WTiO4 (Cmmm), +3.6% uniaxial strain along [100], other dimensions held
functional: GGA-PBE
mean distance to the closest neighbouring atom: 2.023 Å
min. O–1NN distance: 2.021 Å
d_max from O to its first coordination shell: 2.036 Å

CoNiGeSi (Pm), +4.5% shear strain between [001] and [010]
functional: GGA-PBEsol
mean distance to the closest neighbouring atom: 2.280 Å
min. Si–1NN distance: 2.239 Å
d_max from Si to its first coordination shell: 2.830 Å

ZrSnTe4, free-standing 2D crystal
functional: GGA-PBEsol
mean distance to the closest neighbouring atom: 2.887 Å
thickness between the outermost atoms: 3.569 Å
a: 3.901 Å
unit-cell edge length b: 7.118 Å
Te-site bond length averaged over the 3 nearest neighbours: 2.916 Å

Ti2Cl3Br3, free-standing 2D crystal, +2% biaxial strain in its plane
functional: GGA-PBEsol
mean distance to the closest neighbouring atom: 2.443 Å
thickness between the outermost atoms: 3.025 Å
min. Ti–1NN distance: 2.372 Å
d_max from Ti to its first coordination shell: 2.591 Å

CsCl-type AgZn, +1% uniaxial strain along [111], other dimensions held
functional: GGA-PBE
mean distance to the closest neighbouring atom: 2.760 Å
min. Ag–1NN distance: 2.760 Å
d_max from Ag to its first coordination shell: 2.785 Å

La5YO9 (P3m1), +6.75% shear strain between [0001] and [1-100]
functional: GGA-PBE
mean distance to the closest neighbouring atom: 2.386 Å
min. La–1NN distance: 2.339 Å
d_max from La to its first coordination shell: 2.920 Å

BaSrHfZrO6 (P4/nmm), +3% shear strain between [001] and [110]
functional: GGA-PBEsol
mean distance to the closest neighbouring atom: 2.222 Å
min. Zr–1NN distance: 2.052 Å
d_max from Zr to its first coordination shell: 2.111 Å

RuNiBr6, free-standing 2D crystal, on the lattice of RuNiCl6
functional: GGA-PBEsol
mean distance to the closest neighbouring atom: 2.387 Å
thickness between the outermost atoms: 2.846 Å
Br-site bond length averaged over the 2 nearest neighbours: 2.410 Å

ScTeCl, free-standing 2D crystal, +1% biaxial strain in its plane
functional: GGA-PBEsol
mean distance to the closest neighbouring atom: 2.717 Å
thickness between the outermost atoms: 3.112 Å
min. Te–1NN distance: 2.801 Å
d_max from Te to its first coordination shell: 2.801 Å

FePt3Pd2 (Pmmm), on the lattice of FePt3Ni2
functional: GGA-PBE
mean distance to the closest neighbouring atom: 2.643 Å
Pd-site bond length averaged over the 12 nearest neighbours: 2.697 Å

FeNbAs2Cl2 (P-6m2), +2% biaxial strain in the (0001) plane, other dimensions held
functional: PBE+D3(BJ)
mean distance to the closest neighbouring atom: 2.472 Å
min. As–1NN distance: 2.409 Å
d_max from As to its first coordination shell: 2.409 Å

Fe (I4/mmm), +4.5% shear strain between [100] and [001]
functional: GGA-PBE
mean distance to the closest neighbouring atom: 2.419 Å
min. Fe–1NN distance: 2.419 Å
d_max from Fe to its first coordination shell: 2.552 Å